Computed values

tetragonal Sc$_{5}$AuCu$_{4}$ (101) [P4/mmm], 12.7 Å thick film by optB88-vdW => work function 3.83 eV